Ir in Fm-3m, cubic, (111) cleavage with Nb replacing Ir atoms at the fracture plane, Nb coverage 3.91 atoms nm⁻² or 1 per 4 primitive 1×1 cells, no net cell charge, cleavage through a 2.22 Å interlayer gap | DFT (r2SCAN) | cleavage stress σ at an opening of 0.25 Å (unrelaxed): 36.7 GPa | cleavage stress σ at an opening of 0.45 Å (unrelaxed): 42.8 GPa | cleavage stress σ at an opening of 0.65 Å (unrelaxed): 39.8 GPa | cleavage stress σ at an opening of 0.9 Å (unrelaxed): 31.9 GPa | cleavage stress σ at an opening of 1.4 Å (unrelaxed): 16.5 GPa | cleavage stress σ at an opening of 2.2 Å (unrelaxed): 4.66 GPa
ZrSi<sub>2</sub> in Cmcm, orthorhombic, cleavage fracture on (100) planes, C49 structure, axes c < a < b, cut through an atomic plane whose atoms are split between the two faces, 1 Zr + 1 Si per cell outermost on one face and 1 Zr + 3 Si per cell on the other | DFT (r2SCAN) (remark: r2SCAN probably overstates the clean faces' magnetism; this cut was chosen for its relaxed work, and a flat one may break fewer bonds) | cleavage stress σ at an opening of 0.15 Å (unrelaxed): 12.7 GPa | cleavage stress σ at an opening of 0.3 Å (unrelaxed): 20.5 GPa | cleavage stress σ at an opening of 0.45 Å (unrelaxed): 24.5 GPa | cleavage stress σ at an opening of 0.6 Å (unrelaxed): 25.6 GPa | cleavage stress σ at an opening of 0.8 Å (unrelaxed): 24.4 GPa | cleavage stress σ at an opening of 1.05 Å (unrelaxed): 21.1 GPa
MoSi<sub>2</sub> in I4/mmm, tetragonal, (001) cleavage with Mn replacing Mo atoms at the fracture plane, C11b, Mn areal density 2.44 atoms/nm², i.e. 1 per 4 primitive cells of the cleavage plane, no net charge, cleavage between layers separated by 1.33 Å, symmetric Si termination | DFT (r2SCAN) | cleavage stress σ at an opening of 0.25 Å (unrelaxed): 27.0 GPa | cleavage stress σ at an opening of 0.45 Å (unrelaxed): 33.6 GPa | cleavage stress σ at an opening of 0.55 Å (unrelaxed): 34.2 GPa | cleavage stress σ at an opening of 0.65 Å (unrelaxed): 33.7 GPa | cleavage stress σ at an opening of 0.9 Å (unrelaxed): 30.0 GPa | cleavage stress σ at an opening of 1.4 Å (unrelaxed): 16.8 GPa
Ni3Si in Pm-3m, cleavage on the (100) plane, L12 structure, cut between atomic planes 1.73 Å apart, with Ni and Si outermost on one side and Ni on the other | DFT (r2SCAN) (remark: r2SCAN probably overstates the clean faces' magnetism) | cleavage stress σ at an opening of 1.05 Å (unrelaxed): 28.9 GPa | cleavage stress σ at an opening of 1.4 Å (unrelaxed): 19.5 GPa | cleavage stress σ at an opening of 1.9 Å (unrelaxed): 10.2 GPa | cleavage stress σ at an opening of 2.6 Å (unrelaxed): 3.51 GPa | cleavage stress σ at an opening of 3.6 Å (unrelaxed): 0.64 GPa
Rh in Fm-3m, cubic, (111) cleavage with Mn replacing Rh atoms at the fracture plane, Mn coverage 4.0 atoms nm⁻² or 1 per 4 primitive 1×1 cells, no net cell charge, cleavage through a 2.19 Å interlayer gap | DFT (r2SCAN) (remark: r2SCAN probably overstates the clean faces' magnetism) | cleavage stress σ at an opening of 0.25 Å (unrelaxed): 27.5 GPa | cleavage stress σ at an opening of 0.45 Å (unrelaxed): 32.9 GPa | cleavage stress σ at an opening of 0.65 Å (unrelaxed): 31.4 GPa | cleavage stress σ at an opening of 0.9 Å (unrelaxed): 26.1 GPa | cleavage stress σ at an opening of 1.4 Å (unrelaxed): 15.1 GPa | cleavage stress σ at an opening of 2.2 Å (unrelaxed): 5.04 GPa
SrO in Fm-3m, cubic, cleavage fracture on (100) planes, cleaved between atomic layers 2.58 Å apart, each surface terminated by both Sr and O | DFT (r2SCAN) | cleavage stress σ at an opening of 0.15 Å (unrelaxed): 6.09 GPa | cleavage stress σ at an opening of 0.3 Å (unrelaxed): 8.77 GPa | cleavage stress σ at an opening of 0.45 Å (unrelaxed): 9.44 GPa | cleavage stress σ at an opening of 0.6 Å (unrelaxed): 9.16 GPa | cleavage stress σ at an opening of 0.8 Å (unrelaxed): 8.04 GPa | cleavage stress σ at an opening of 1.05 Å (unrelaxed): 6.28 GPa
RuO<sub>2</sub> in P4<sub>2</sub>/mnm, tetragonal, cleavage fracture on (101) planes, rutile structure, cleaved between atomic layers 0.99 Å apart, both surfaces O-terminated | DFT (r2SCAN) (remark: alternating moments, which are left out, would lower it) | cleavage stress σ at an opening of 1.05 Å (unrelaxed): 16.5 GPa | cleavage stress σ at an opening of 1.4 Å (unrelaxed): 8.80 GPa | cleavage stress σ at an opening of 1.9 Å (unrelaxed): 3.68 GPa | cleavage stress σ at an opening of 2.6 Å (unrelaxed): 1.16 GPa | cleavage stress σ at an opening of 3.6 Å (unrelaxed): 0.18 GPa
Ni<sub>2</sub>Al<sub>3</sub> in P-3m1, trigonal, cleavage fracture on (10-10) planes, D5_13 structure, cut at an interplanar spacing of 1.16 Å, one fracture surface Al-terminated, the other terminated by both Ni and Al | DFT (r2SCAN) | cleavage stress σ at an opening of 1.4 Å (unrelaxed): 16.1 GPa | cleavage stress σ at an opening of 1.9 Å (unrelaxed): 9.53 GPa | cleavage stress σ at an opening of 2.6 Å (unrelaxed): 4.36 GPa | cleavage stress σ at an opening of 3.6 Å (unrelaxed): 1.15 GPa
ZrN in Fm-3m, cubic, cleavage fracture on (210) planes, cleaved between atomic layers 1.03 Å apart, each surface terminated by both Zr and N | DFT (r2SCAN) (remark: r2SCAN probably overstates the clean faces' magnetism) | cleavage stress σ at an opening of 0.15 Å (unrelaxed): 20.7 GPa | cleavage stress σ at an opening of 0.3 Å (unrelaxed): 31.5 GPa | cleavage stress σ at an opening of 0.45 Å (unrelaxed): 35.8 GPa | cleavage stress σ at an opening of 0.53 Å (unrelaxed): 36.3 GPa | cleavage stress σ at an opening of 0.6 Å (unrelaxed): 36.0 GPa | cleavage stress σ at an opening of 0.8 Å (unrelaxed): 32.7 GPa
CuAl2 in I4/mcm, cleavage on the (101) plane, C16 structure, cut between atomic planes 1.20 Å apart, with Al outermost on both sides | DFT (r2SCAN) | cleavage stress σ at an opening of 1.05 Å (unrelaxed): 12.7 GPa | cleavage stress σ at an opening of 1.4 Å (unrelaxed): 8.86 GPa | cleavage stress σ at an opening of 1.9 Å (unrelaxed): 4.80 GPa | cleavage stress σ at an opening of 2.6 Å (unrelaxed): 2.08 GPa | cleavage stress σ at an opening of 3.6 Å (unrelaxed): 0.62 GPa
Cu in Fm-3m, cleavage through a sheet of Cd on Cu sites in the (100) plane, 3.92 Cd per nm² or 1 per 4 primitive cells of the plane, neutral cell, cut between atomic planes 1.79 Å apart | DFT (r2SCAN) | cleavage stress σ at an opening of 0.25 Å (unrelaxed): 15.6 GPa | cleavage stress σ at an opening of 0.45 Å (unrelaxed): 19.9 GPa | cleavage stress σ at an opening of 0.56 Å (unrelaxed): 20.4 GPa | cleavage stress σ at an opening of 0.65 Å (unrelaxed): 20.1 GPa | cleavage stress σ at an opening of 0.9 Å (unrelaxed): 17.8 GPa | cleavage stress σ at an opening of 1.4 Å (unrelaxed): 11.0 GPa
Pt<sub>2</sub>Si in I4/mmm, tetragonal, cleavage fracture on (110) planes, cleaved between atomic layers 1.39 Å apart, one surface Pt-terminated and the other Si-terminated | DFT (r2SCAN) | cleavage stress σ at an opening of 1.05 Å (unrelaxed): 20.4 GPa | cleavage stress σ at an opening of 1.4 Å (unrelaxed): 13.6 GPa | cleavage stress σ at an opening of 1.9 Å (unrelaxed): 7.55 GPa | cleavage stress σ at an opening of 2.6 Å (unrelaxed): 3.60 GPa | cleavage stress σ at an opening of 3.6 Å (unrelaxed): 1.04 GPa
MgAl<sub>2</sub>O<sub>4</sub> in Fd-3m, cubic, cleavage fracture on (100) planes, spinel-type, cut at an interplanar gap of 0.90 Å giving O and Mg terminations on the two faces | DFT (r2SCAN) | cleavage stress σ at an opening of 0.15 Å (unrelaxed): 21.6 GPa | cleavage stress σ at an opening of 0.3 Å (unrelaxed): 30.6 GPa | cleavage stress σ at an opening of 0.45 Å (unrelaxed): 33.1 GPa | cleavage stress σ at an opening of 0.6 Å (unrelaxed): 32.4 GPa | cleavage stress σ at an opening of 0.8 Å (unrelaxed): 29.2 GPa | cleavage stress σ at an opening of 1.05 Å (unrelaxed): 24.7 GPa
Co in P6<sub>3</sub>/mmc, hexagonal, decohesion at a (0001) layer of interstitial helium atoms, He coverage 4.78 atoms nm⁻² or 1 per 4 primitive 1×1 cells, no net cell charge, cleavage through a 1.98 Å interlayer gap | DFT-PBEsol | cleavage stress σ at an opening of 0.25 Å (unrelaxed): 20.0 GPa | cleavage stress σ at an opening of 0.45 Å (unrelaxed): 24.1 GPa | cleavage stress σ at an opening of 0.52 Å (unrelaxed): 24.4 GPa | cleavage stress σ at an opening of 0.65 Å (unrelaxed): 23.7 GPa | cleavage stress σ at an opening of 0.9 Å (unrelaxed): 20.7 GPa | cleavage stress σ at an opening of 1.4 Å (unrelaxed): 12.5 GPa
Ru in P6<sub>3</sub>/mmc, hexagonal, (0001) cleavage with Co replacing Ru atoms at the fracture plane, Co coverage 7.9 atoms nm⁻² or 1 per 2 primitive 1×1 cells, no net cell charge, cleavage through a 2.13 Å interlayer gap | DFT (r2SCAN) | cleavage stress σ at an opening of 0.25 Å (unrelaxed): 29.0 GPa | cleavage stress σ at an opening of 0.45 Å (unrelaxed): 35.4 GPa | cleavage stress σ at an opening of 0.57 Å (unrelaxed): 36.3 GPa | cleavage stress σ at an opening of 0.65 Å (unrelaxed): 35.8 GPa | cleavage stress σ at an opening of 0.9 Å (unrelaxed): 31.8 GPa | cleavage stress σ at an opening of 1.4 Å (unrelaxed): 19.3 GPa
ZrC in Fm-3m, cleavage on the (210) plane, cut between atomic planes 1.05 Å apart, with Zr and C outermost on both sides | DFT (r2SCAN) | cleavage stress σ at an opening of 1.4 Å (unrelaxed): 22.8 GPa | cleavage stress σ at an opening of 1.9 Å (unrelaxed): 13.5 GPa | cleavage stress σ at an opening of 2.6 Å (unrelaxed): 5.91 GPa | cleavage stress σ at an opening of 3.6 Å (unrelaxed): 1.69 GPa